Calculated properties

cubic diamond (carbon), substitutional mercury dopant (Hg_C), charge +1, spin 3/2, about Td symmetry, nucleus: C with 4 C at 1.52 to 1.55 Å, 2.27 Å from the atom with the most spin, mean of 12 alike
functional: DD-PBE0 on HSE06 geometries
isotropic ¹³C hyperfine coupling a: 10.3 MHz
axial ¹³C hyperfine coupling b (A∥ = a + 2b): 1.71 MHz
net spin on the atom (in its Voronoi cell): 0.037 electrons

3C-SiC (F-43m), Mn on Si's site, 3C polytype, charge -2, spin 5/2, about Td symmetry, nucleus: C with 4 Si at 1.87 to 1.90 Å, 4.78 Å from the atom with the most spin, mean of 12 alike
functional: HSE06
isotropic ¹³C hyperfine coupling a: 2.49 MHz
axial ¹³C hyperfine coupling b (A∥ = a + 2b): 0.28 MHz
net spin on the atom (in its Voronoi cell): 0.008 electrons
net s spin on the atom (in its PAW sphere): 0.002 electrons
net p spin on the atom (in its PAW sphere): 0.004 electrons